Calculated properties

(100) GaAl$_2$PSb$_2$ surface in Imm2, no. 44, 8.4 Å film by PBEsol → E$_{vac}$ − E$_{CBM}$ 4.21 eV